Simulation summary

| Compound | Symmetry | System | Method | Remark | Directional harmonic mean hole mass ⟨1/mh*⟩⁻¹ [m₀] |
|---|---|---|---|---|---|
| ScInBi2O6 | R3 | +4.5% shear strain between [0001] and [11-20] | PBE | doubtful | 4.158 |